DFT results

Crystal; Symmetry; System; Method; Remark; ⁶⁹Ga quadrupole coupling constant [MHz]; ∫(ρ↑ − ρ↓) dV over the atom's Voronoi cell [electrons]
wurtzite GaN; P63mc; interstitial Ti, charge +1, spin 3/2, about C3v symmetry, nucleus: Ga with 4 N at 1.92 to 1.95 Å, 4.08 Å from the atom with the most spin, mean of 3 alike; r²SCAN on HSE06 geometries; the ground state is unsure; 3.04; 0.008